Simulation summary

- MnTiO4 [I-4m2, #119]: PBEsol+U largest atomic spin magnetic moment 3.059 μB
- RbCl [R3m, #160], S_Cl (site 2 of 2), 7.14% S: DFT (PBEsol) (remark: doubtful: differences from other cells or methods may come from unequal k-meshes, smearings or other settings) largest atomic spin magnetic moment 0.803 μB
- FeCr2Se4 [C2/m], (010) surface, 3.6 Å film: HSE12 largest atomic spin magnetic moment 3.570 μB
- Cu3CrSe4 [P-43m, #215]: HSE06 hybrid DFT largest atomic spin magnetic moment 2.413 μB